DFT results

compound; symmetry; case; theory; result
Ba2SrTi3O9; Pmm2, no. 25; -; DFT (PBE); longest distance from Ba to its first shell of neighbours 2.978 Å
K3TeF; Pm-3m; +2.4% biaxial strain in the (001) plane; DFT (PBEsol); "density 2.967 g/cm³; mean distance to the nearest neighbour 2.846 Å; shortest distance from F to its first shell of neighbours 2.583 Å; longest distance from F to its first shell of neighbours 2.674 Å; strain normal to the (001) plane -1.089 %"